DFT results

Task: estimate the PBEsol result for InGa2Al3As6 (Cm, monoclinic) (biaxially strained by -1.5% in the (001) plane, cell otherwise fixed).
Answer: energy relative to the unstrained cell 6.019 meV/atom and mean in-plane stress, positive in tension -2.730 GPa

Task: estimate the PET-OMat-S (machine-learned potential) result for ordered W0.5Mo0.5O3 (P21, monoclinic) (shear strain of +2.25% between the [100] and [010] directions).
Answer: energy relative to the unstrained cell 1.225 meV/atom and shear stress 1.238 GPa